heavily Ti-doped 4H-SiC (P6_3mc) with 6.25% substitution on the C sublattice (3.0×10²¹ cm⁻³) (periodically repeated neutral dopants, k site coordinated by 4 Si, r2SCAN lattice constants of the pristine host, site symmetry m, no SOC) was studied in HSE06 on r²SCAN geometries (remark: not checked against measurements; the structure may be peculiar to so small a cell), where its average energy of the resonant Ti d level in the conduction band (VBM = 0) equals 4.42 eV, its E_min − E_VBM for the Ti d level in the conduction band equals 3.32 eV, its Ti d-level top in the CB (relative to VBM) equals 6.26 eV, its occupied fraction of the conduction-band titanium d level equals 0.0 % and its Ti character of the Ti d level in the conduction band equals 40 %.